compound, space group, case, method, remark, result
cobalt iron nickel oxide (CoFeNiO4), Imma, -, DFT (r2SCAN), -, DOS within ~0.4 eV of EF 0.140 states/eV per atom; spin polarisation near the Fermi level -34.25 %; largest atomic spin magnetic moment 3.784 μB
zirconium palladium germanide (Zr2PdGe2), P4/mbm, "neutral Ge_{Pd}, 30-atom host supercell", DFT (r2SCAN), -, DOS within ~0.4 eV of EF 0.429 states/eV per atom
nickel platinum silicide (Ni8PtSi3), P-1, middle pair, GAM, -, DOS within ~0.4 eV of EF 0.712 states/eV per atom
Ti-Ni-Ag-Al compound Ti4NiAgAl6, Imm2, -, DFT (LDA), -, DOS within ~0.4 eV of EF 0.703 states/eV per atom
Mg3IrZn8, P3m1, "Mn substituting for Mg (next to 4 Mg and 12 Zn), 1 in 9", vdW-DF, -, DOS within ~0.4 eV of EF 0.258 states/eV per atom; spin polarisation near the Fermi level -20.52 %; total spin moment per cell 2.26 μB; largest atomic spin magnetic moment 3.317 μB
Lu-Au-Al compound LuAuAl, P31m, "Zn_{Al}, 1/9 substitution", DFT-PBEsol, -, DOS within ~0.4 eV of EF 0.504 states/eV per atom
calcium cobalt nickel nitride (Ca2CoNiN2), Pmmm, "Ir_{Co}, 1/4 substitution", DFT-PBEsol, doubtful, DOS within ~0.4 eV of EF 0.505 states/eV per atom; spin polarisation near the Fermi level -4.66 %; total spin moment per cell 0.201 μB; largest atomic spin magnetic moment 0.821 μB
titanium ruthenium antimonide (Ti5Ru6Sb), Immm, -, HSEsol, -, DOS within ~0.4 eV of EF 0.403 states/eV per atom